When Cmcm ZrSi(010) on Pbcn Rh2S3(100) is calculated with r²SCAN+rVV10 (remark: this method failed a lab check: work of separation), the work of separation is 1.83 J/m². We ran r²SCAN+rVV10 on I4/mmm Ba3In2O6(001) on Pm-3m Mg3NF3(100) and found that its work of separation is 2.11 J/m², its minimum interfacial distance is 1.94 Å and its interface dipole barrier is -0.372 eV.